Calculated properties

PBEsol ΔSCF on r²SCAN+rVV10 geometries run on bare monoclinic-phase HfO2 (-111) substrate, N atom (in C9H17N2Zr; bonded to 2 C and Zr, and to Hf of the surface; one of 2 alike) of the adsorbed product of the step ZrCp(NMe2)3 → Zr(C5H5)(NMe2)2* + NMe2*, adsorption density 0.76 nm⁻² (remark: not checked against measurements; the product may have lower forms) finished: N 1s core-level binding-energy shift relative to N bonded to 2 C and Zr in gaseous ZrCp(NMe2)3, averaged over 3 such atoms = 0.67 eV